Calculated properties

individual Ir atom on the (111) surface of Cu
functional: transition-state theory on RPBE with r2SCAN+rVV10's prefactor
remark: the same calculation in r2SCAN+rVV10 missed its lab check on barriers
hopping rate per path in the easiest direction at 25 °C: 8e+10 s⁻¹